At the DFT (PBE) level, a (111) film of PtSn2 (about 11 Å thick, with Ag for the outermost Sn) shows a density of states within about 0.2 eV of the Fermi level of 0.383 states/eV per atom.
According to DFT (PBEsol), the (110) face of orthorhombic FePt2Ni [#47] (t_film = 6.5 Å) has a density of states within about 0.2 eV of the Fermi level of 1.083 states/eV per atom, a spin polarisation near the Fermi level of -53.57 % and a largest spin moment on one atom of 3.090 μB.